ZrMoN2 in No. 123 / MACE-MPA-0 (machine-learned potential) / isotropic shear modulus μ (Hill approximation) 91.30 GPa / isotropic Young's modulus in the Voigt–Reuss–Hill (VRH) scheme 247.3 GPa / C11 395.7 GPa / C12 289.7 GPa / C13 155.2 GPa / C33 553.1 GPa
Pb2ZnO3 in No. 12 / r2SCAN / theoretical energy band gap 2.14 eV
CuAu-I ordered In0.5Ga0.5As in No. 115 / LDA (remark: doubtful) / C13 49.72 GPa / C33 97.68 GPa / C44 43.75 GPa
Hf2TaTiO8 in No. 115 / r2SCAN (remark: doubtful) / DOS near E_F (about ±0.4 eV) 0.272 states/eV per atom / near-E_F spin polarization 44.08 %